Q: What does PET-MAD, by classical dynamics give for ZnSiAsP in I212121 (temperature: 1000)?
A: The average linear CTE (300–1000 K, MD with a universal MLIP) is 8.1 10⁻⁶/K.

Task: estimate the r2SCAN with the gap of HSE06, with independent particles result for Rb2Hg(TeO3)2 in C2/m.
Answer: extinction coefficient k of the film at 532 nm 0.00 and refractive index n of the film at 532 nm 1.89

Q: What does DFT (r2SCAN) give for TiAl3-type HfGa3?
A: The net magnetic moment μ is 0.00 μ_B/atom.

Task: estimate the Eliashberg theory (on r2SCAN's linear response, with PBEsol's spin-orbit correction) result for In2SbTe in P4/mmm.
Answer: r2SCAN electronic specific heat coefficient γ, including any spin-orbit correction 5.26 mJ/(mol K²), anisotropic Migdal–Eliashberg critical temperature Tc (r²SCAN, SOC-corrected where applicable) 2.1 K, EPC constant λ 0.64, Tc (isotropic Migdal–Eliashberg) 2.0 K, r2SCAN Fermi-surface spread of the superconducting gap Δk, including any spin-orbit correction 60 % and r2SCAN London penetration depth λL in the clean limit, including any SOC correction 43 nm

Task: estimate the r2SCAN+rVV10 result for Ba4Ge2Te5Se3 in P1.
Answer: density 5.32 g cm⁻³, decomposition energy ΔEd (compound minus competing phases) 14 meV atom⁻¹ and cohesive energy (E_coh) 4.07 eV per atom

Task: estimate the r2SCAN+rVV10 result for the (131) surface of CsZnI3 in Cmc21 (remark: perhaps lowered by a distortion).
Answer: E_surf 0.20 J m-2

Task: estimate the DFT (r2SCAN) result for BaScO3 in Pm-3m.
Answer: G 50 GPa and Young's modulus 133 GPa

Q: What does G0W0@r2SCAN, before the exciton give for cubic tin dioxide in Pa-3?
A: The calculated G0W0 band gap without excitonic effects is 2.91 eV.

Experimentally, ZrS2 (P-3m1) has a band gap of 1.82 eV.
Task: estimate the hybrid DFT (HSE06) result for 1T-zirconium disulfide.
Answer: calculated band gap 1.67 eV

Q: What does r2SCAN+rVV10 give for BaPdIn3 in I4mm?
A: The heat of formation is -0.62 eV per atom.

Task: estimate the DFT (r2SCAN) result for a (100)-oriented surface of Fe4Pd5 in I4/mmm.
Answer: electron work function 4.44 eV

Q: What does PBEsol, for the best-conducting or the mean polarisation give for Ho5S7 in C2/m (wavelength: 633, thickness: 10)?
A: The lowest plasmon resonance energy (max-conductivity or avg. polarization) is 1.14 eV.

Q: What does DFT (r2SCAN) give for BaCuTe2 in P4/nmm?
A: The volume per atom is 31.1 Å3/atom.

Q: What does r2SCAN+rVV10 give for a (11-20)-oriented surface of Pb2Se3 in P-3m1?
A: The E_surf is 0.27 J m-2.

Task: estimate the DFT (r2SCAN) result for a (10-1)-oriented surface of Zr6N5 in C2/m.
Answer: electron work function 2.68 eV

Task: estimate the r2SCAN+rVV10 result for a (121)-oriented surface of AgInSnSe4 in I-4 (remark: may be polar).
Answer: E_surf 0.59 J m-2

Task: estimate the DFT (r2SCAN) result for a (111)-oriented surface of G-phase Ta6Co16Ge7.
Answer: E_surf 2.29 J m-2

Task: estimate the HSE06, on the structure from r2SCAN+U, of the electrons alone, at long wavelengths result for chromium metaphosphate (CrP3O9) in Cc.
Answer: optical birefringence 0.022 and refractive index 1.658

Q: What does DFT (r2SCAN) give for a (114)-oriented surface of Mn5Ga2Si in I4/mmm?
A: The E_surf is 1.40 J m-2.

Q: What does r2SCAN+rVV10 give for Sr3Sc4O9 in R3?
A: The G is 64 GPa and the Young's modulus is 166 GPa.

Task: estimate the derived from AMSET without the carriers' screening of phonons (r2SCAN's bands fitted to HSE06's, with spin-orbit coupling), and from the phonons' Boltzmann equation (r2SCAN) result for 4H-ZnS in P63mc.
Answer: n-type zT_max at 600 K with κ_lat extrapolated from 300 K 0.0163

Task: estimate the DFT (r2SCAN) result for a (010)-oriented surface of ZrTiPd in Amm2.
Answer: E_surf 1.88 J m-2

Q: What does Boltzmann equation in the hybrid HSE06, with Mg's mass set to 112.4 give for MgZn3S4 in P-43m (temperature: 300, mass of: Mg, mass: 112.4)?
A: The off-diagonal share of the phonon thermal conductivity at 300 K in an HSE06 BTE calculation with the mass of one atomic species changed is 0.87 %, the relative contribution of four-phonon processes to the scattering of heat-carrying modes at 300 K, from the HSE06 Boltzmann transport equation with the atomic mass of one element modified is 14.1 %, the phonon mean free path at 50% cumulative lattice thermal conductivity at 300 K (BTE, HSE06, one element's mass changed) is 288.7 nm, the κ_lat(300 K) along the a axis from the BTE with HSE06 force constants and mass substitution on one element is 21.85 W m-1 K-1, the κL along b at 300 K (BTE, HSE06, one element's mass modified) is 21.85 W m-1 K-1 and the lattice thermal conductivity along the c axis at 300 K (BTE, HSE06) with the atomic mass of one element altered is 21.85 W m-1 K-1.

Task: estimate the DFT (r2SCAN) result for K2TbCl5 in Pnma (remark: 4f moments left out).
Answer: net magnetic moment μ 0.00 μ_B/atom